{"compound": "ZrHfO4", "space_group": "No. 7", "system": "W-on-Hf substitution (WHf), polar orthorhombic phase, Hf and Zr in alternate (001) planes, charge -1, spin 3/2, about C1 symmetry, nucleus: W with 6 O at 2.06 to 2.21 Å, part of the defect and with the most spin", "method": "HSE06", "remark": "transition-metal guests' couplings missed their lab check; much of the isotropic part may be the PAW potential's error; the PAW potential made test molecules' isotropic parts too large; the orbital term is left out, and may be large; the isotropic part lacks core polarization; in a test radical the isotropic part was over 25% off the all-electron value", "principal ¹⁸³W hyperfine coupling constant (smallest in magnitude) [MHz]": -143, "¹⁸³W hyperfine tensor principal value of intermediate magnitude [MHz]": -147, "largest-magnitude ¹⁸³W HFC principal component [MHz]": -153}
{"compound": "B4 ZnO", "system": "complex formed by a Mg-on-Zn substitution and a Li-on-Zn substitution (MgZn–LiZn), charge 0, spin 1/2, about Cs symmetry", "method": "HSE06", "integrated spin density summed over all Li sites [electrons]": 0.00, "integrated spin density summed over all Mg sites [electrons]": 0.00, "integrated spin density summed over all O sites [electrons]": 0.97, "integrated spin density summed over all Zn sites [electrons]": 0.03}
{"compound": "amorphous Ga-Zn-O with Ga:Zn = 1:1", "system": "O atom (bonded to 1 Ga and 2 Zn; 3.21 Å from the defect) at interstitial H (charge -1; as a hydroxyl; nearest metals Zn at 2.6 Å, Ga at 2.6 Å, Zn at 2.7 Å, Zn at 2.8 Å and Ga at 2.9 Å)", "method": "r2SCAN", "remark": "not checked against measurements; a learned potential made the glass; metals trap two of the electrons; without the cell's charged background, about 0.2 eV higher per unit of positive charge; with the core hole its sign may differ", "O 1s XPS binding energy shift (initial-state approximation) referenced to the mean of all O sites in the defect-free film [eV]": -0.41, "initial-state O 1s core-level shift (CLS) from the same atom's binding energy in the pristine structure [eV]": -0.08}
{"compound": "amorphous Ga-Zn-O with Ga:Zn = 1:5", "system": "Zn atom (bonded to 4 O; 2.44 Å from the defect) (the lower in coupling of 2 such) at interstitial H (charge +1; as a hydroxyl; nearest metals Zn at 2.4 Å, Zn at 2.4 Å, Zn at 2.5 Å, Zn at 2.6 Å and Zn at 2.8 Å)", "method": "r2SCAN", "remark": "such values missed their lab check; a learned potential made the glass; includes a lasting rearrangement of the glass", "⁶⁷Zn quadrupolar coupling constant C_Q [MHz]": 16.7, "quadrupolar asymmetry parameter ηQ": 0.72}
{"compound": "monoclinic HfO2", "space_group": "No. 14", "system": "complex formed by a Ti-on-Hf substitution and a Lu-on-Hf substitution (TiHf–LuHf), charge 0, spin 1/2, about C1 symmetry, nucleus: O with 3 Hf at 2.04 to 2.18 Å, 2.74 Å from the atom with the most spin", "method": "HSE06", "principal component of A(¹⁷O) with the smallest absolute value [MHz]": -0.67, "intermediate-magnitude principal value of the ¹⁷O hyperfine tensor [MHz]": -1.07, "largest-magnitude principal value of the ¹⁷O hyperfine tensor [MHz]": -23.5, "A_iso^core(¹⁷O) [MHz]": 6.27}
{"compound": "clean Ge(001)-(2×1) apart from the reaction site", "system": "reaction SiHCl2* → SiHCl* + Cl* (decomposition of an adsorbed fragment; the group's Cl moves to a surface Ge atom that is three or more bonds from its site, and its Si atom bonds to a surface Ge atom that is two bonds from its site) at the two atoms of one dimer (Ge-SiHCl2 and Ge-H), 2.56 nm² cell", "method": "HSE06-D3(BJ)//r2SCAN+rVV10", "remark": "r2SCAN+rVV10 missed its lab check on barriers; a state with two lone dangling bonds may have a lower, spin-polarized form; the reference surface relaxed to a lower form", "ΔE‡ [eV]": 1.28, "barrier for the reverse reaction [eV]": 0.61}
{"compound": "alpha-quartz GeO2", "system": "complex formed by a P-on-Ge substitution and a Hf-on-Ge substitution (PGe–HfGe), charge 0, spin 1/2, about C1 symmetry, nucleus: Ge with 4 O at 1.73 to 1.75 Å, 3.2 Å from the atom with the most spin", "method": "HSE06", "remark": "this charge is never the stable one", "germanium-73 quadrupole coupling constant (QCC) [MHz]": 12.1, "electric field gradient asymmetry parameter": 0.66, "spin density integrated over the atom's Voronoi cell [electrons]": 0.015, "spin-up minus spin-down s occupation in the atom's PAW sphere [electrons]": 0.009, "net p-electron spin within the atom's projector augmented-wave sphere [electrons]": 0.008, "Nd↑ − Nd↓ in the atom's PAW sphere [electrons]": 0.001}
{"compound": "β-Si3N4(0001) covered with NH2 (6.0 nm⁻²) and NH (6.0 nm⁻²)", "system": "loss peak (mostly the N-H stretch of weakly hydrogen-bonded NH bonded to two Si) in the infrared difference spectrum (after less before, reacting groups only, field normal to the surface, 20 cm-1 line width) of the step N-H* + N-HfCl3* → (N)2HfCl2* + HCl (earlier: HfCl4 binds at N-H and loses Cl as HCl), 1.5 nm² cell", "method": "r2SCAN+rVV10", "remark": "such values missed their lab check in r2SCAN+rVV10; the product may have lower forms", "harmonic vibrational frequency [1/cm]": 3493}
{"compound": "(NH2 + H)/GaN(10-10) (one Ga-NH2 bond per top Ga, one N-H bond per top N)", "system": "N atom (in CH5GaN; bonded to 2 H and Ga; accepting 2 H bonds from N) of the adsorbed product of the step N-GaMe2* + NH3 → N-GaMe(NH2)* + CH4 (earlier: GaMe3 binds at N-H and loses Me as CH4), coverage 1.01 per nm²", "method": "HSE06 ΔSCF on r2SCAN+rVV10 geometries", "remark": "its lab check passed, but had no case like this; the product may have lower forms", "EB(N 1s) (adsorbate-free surface E_vac = 0, calibrated to one experimental line) [eV]": 402.08, "nitrogen 1s core-electron binding energy shift (ΔCEBE) from the same level in the substrate [eV]": 0.89}
{"compound": "single-layer MoS2 loaded with 2.9 nm⁻² of added F", "system": "recoil ejection of F from the surface, kick along the outward normal to the F atom, which has 1 F-Mo bond to the surface and is outermost, 1.40 nm² cell at 0 K", "method": "r2SCAN molecular dynamics", "remark": "not checked against measurements; from the kinematics of one elastic head-on hit from behind, so not a sputtering threshold", "He ion energy required to give the threshold recoil in a head-on elastic collision [eV]": 9.39, "Ne ion energy required to give the threshold recoil in a head-on elastic collision [eV]": 5.40, "Ar ion energy required to give the threshold recoil in a head-on elastic collision [eV]": 6.18, "Kr ion energy required to give the threshold recoil in a head-on elastic collision [eV]": 8.96, "Xe ion energy required to give the threshold recoil in a head-on elastic collision [eV]": 12.2, "electron energy Ee required to produce the threshold recoil in a head-on elastic collision [keV]": 44.8}
{"compound": "amorphous In-Ga-O with In:Ga = 1:5", "system": "In atom (bonded to 5 O; 3.13 Å from the defect) at interstitial H (charge +1; as a hydroxyl; nearest metals Ga at 2.3 Å, Ga at 2.5 Å, Ga at 2.7 Å, In at 2.9 Å and In at 3.1 Å)", "method": "r2SCAN", "remark": "such values missed their lab check, which had only other elements; a learned potential made the glass", "¹¹⁵In NQCC (C_Q) [MHz]": 286, "quadrupolar asymmetry parameter ηQ": 0.48}
{"compound": "Ni2Si", "space_group": "No. 62", "system": "K diffusion by exchange with a vacancy, on Ni's site, paired with a vacancy of Ni, axes b < a < c, rich limits set by the pure elements or spontaneous vacancies, ignoring other compounds", "method": "r2SCAN", "remark": "this method missed its lab check; an upper bound; diffusion in real samples may be far faster", "activation energy of diffusion with equilibrium vacancies, Ni-rich [eV]": 2.17, "activation energy of diffusion with equilibrium vacancies, Si-rich [eV]": 1.38}
{"compound": "the gas-phase abstraction Mo((CH3)3CN)2(N(CH3)2)2 + CH3 → Mo(CH3C(CH2)(CH3)N)((CH3)3CN)(N(CH3)2)2 + CH4", "method": "PW6B95-D3(BJ)//ωB97X-D3(BJ)", "remark": "the same calculation in ωB97M-V missed its lab check on activation energies", "activation enthalpy at 298 K relative to the separated reactants on the doublet surface [kJ mol⁻¹]": 38.7}
{"compound": "amorphous indium gallium zinc oxide with an atomic ratio of In:Ga:Zn = 1:4:1", "system": "O atom (bonded to 1 In and 2 Ga; 3.44 Å from the defect) at interstitial H (charge -1; as H on metal; nearest metals Ga at 1.6 Å, Ga at 2.1 Å, In at 3.1 Å, Ga at 3.3 Å and Ga at 3.4 Å)", "method": "r2SCAN", "remark": "not checked against measurements; a learned potential made the glass; usually not the lowest form at this charge; includes a lasting rearrangement of the glass; without the cell's charged background, about 0.2 eV higher per unit of positive charge; with the core hole its sign may differ", "O 1s XPS binding energy shift (initial-state approximation) referenced to the mean of all O sites in the defect-free film [eV]": 0.07, "initial-state O 1s core-level shift (CLS) from the same atom's binding energy in the pristine structure [eV]": 0.07}
{"compound": "GaP (F-43m) with Si on 3.12% of the P sites (7.7×10²⁰ cm⁻³)", "system": "periodic array of neutral dopants, at the undoped r2SCAN lattice, no spin-orbit coupling", "method": "r2SCAN", "remark": "the same calculation in HSE06 missed its lab check", "hole optical mass from rigid-band filling of the pure host to the same carrier concentration [m₀]": 0.456, "unscreened plasma energy of the undoped host in the rigid-band approximation at the same hole concentration [eV]": 1.53}
{"compound": "amorphous Al2O3 with fluorine, reconstructed", "system": "one impact of a neutral 35 eV Ar atom, incident along the normal, aimed at a point 0.1 Å from the middle of the widest gap between the top atoms, on a line that passes 0.39 Å from Al 1.4 Å below the top and 1.55 Å from O 0.9 Å below the top, slab at 0 K, depths below the host's highest atom, negative above it", "method": "r2SCAN molecular dynamics", "remark": "one trajectory, not a mean; a learned potential made the glass", "instantaneous penetration depth of the projectile at 1 fs [angstrom]": -2.49, "instantaneous penetration depth of the projectile at 6 fs [angstrom]": -1.84, "instantaneous penetration depth of the projectile at 11 fs [angstrom]": -1.19, "instantaneous penetration depth of the projectile at 16 fs [angstrom]": -0.55, "instantaneous penetration depth of the projectile at 22.4 fs [angstrom]": 0.11, "instantaneous penetration depth of the projectile at 43.4 fs [angstrom]": 0.29}